Computed values

* cubic Mg6NiO8 (space group Fm-3m): r²SCAN+U formation enthalpy -2.63 eV per atom
* orthorhombic Y2BiFeO7 (space group Imma): r²SCAN+U formation enthalpy -2.54 eV per atom
* trigonal YbAl2Si2 (space group P-3m1): r2SCAN meta-GGA formation enthalpy -0.40 eV per atom
* ZnMn(SeO4)2 (space group I-4m2): r²SCAN+U formation enthalpy -1.13 eV per atom
* hexagonal Ga4TeSe3 (space group P6_3mc): r²SCAN+rVV10 formation enthalpy -0.59 eV per atom
* monoclinic Ca2NbN3 (space group C2/c): r2SCAN meta-GGA formation enthalpy -1.40 eV per atom
* monoclinic MnSe3O9 (space group Cc): r²SCAN+U formation enthalpy -0.91 eV per atom
* Y3IrO7 (space group P21/m): r2SCAN meta-GGA formation enthalpy -2.93 eV per atom
* hexagonal LiCo6P4 (space group P-6m2): r2SCAN meta-GGA formation enthalpy -0.56 eV per atom
* rhombohedral CuTaF6 (space group R-3): r2SCAN meta-GGA formation enthalpy -2.91 eV per atom
* monoclinic KSbP2S6 (space group P2_1): r2SCAN meta-GGA formation enthalpy -0.58 eV per atom
* rhombohedral Ba3Sc4O9 (space group R-3): r2SCAN meta-GGA formation enthalpy -3.52 eV per atom